CaAlSiO4F (space group C2/c), Ge substituting for Al, 1 in 6 by DFT-r2SCAN -> a-axis length 6.474 Å, lattice constant b 8.558 Å, length of lattice vector c 6.987 Å, mean dopant–neighbour distance over the 6 closest atoms 2.027 Å, atomic volume change ΔΩ/Ω_0 1.962 %
ZrSnSe4 (space group Imm2), freestanding sheet, 2 ML by r2SCAN+rVV10 -> mean nearest-neighbour (NN) spacing 2.588 Å, out-of-plane distance between the outermost atoms 11.94 Å, mean interlayer distance 7.562 Å
SrCu2O2 (space group I4_1/amd), point defect Fe_{Cu}, 1 out of 12 by DFT-HSE06 -> substitutional energy -0.1 eV
Mg2Cu3Ga (space group P6_3/mmc), point defect Hg_{Ga}, 1 out of 6 by SG4 -> density of electronic states g(E) within roughly 0.4 eV on either side of the Fermi level 0.295 states/eV per atom
LaCuAlSi2 (100) surface (space group I-4m2), 6.1 Å slab by DFT-r2SCAN -> mean nearest-neighbour (NN) spacing 2.588 Å, vertical distance between the film's topmost and bottommost nuclei 4.646 Å, smallest interatomic separation 2.412 Å
LuCuZnAs2 (11-20) surface (space group P3m1), 4.0 Å slab by DFT-r2SCAN -> electron affinity χ 3.3 eV
LaZn2As2, film with its surfaces parallel to the (10-11) planes, approximately 10 Å thick, indexed in the unit cell of the ordered structure by DFT-r2SCAN -> work function φ 3.2 eV
InGa2AlP4 (space group Pmm2), point defect Ge_{In}, 1 out of 4 by DFT-PBEsol -> calculated widest gap in the density of states around E_F 0.925 eV, calculated HOMO-LUMO energy gap ΔE_HL 0.000 eV
Rb2GeAs2 (space group Ibam), point defect V_{Rb}⁰, periodic cell with 30 atoms by DD-r2SCANH -> total spin magnetic moment of the cell 1 μB, maximum local spin moment 0.135 μB
KAsF6 (space group R-3m), (11-20) surface, 3.7 Å film by DFT-HSE06 -> calculated direct gap E_g,dir 8.628 eV
IrPt2B2 (space group C2/m) by DFT-r2SCAN -> formation energy from the elements -0.2 eV per atom
niobium gallium carbide MAX phase (11-20) surface, 4.7 Å slab by DFT-r2SCAN -> surface energy γ 2.4 J m⁻²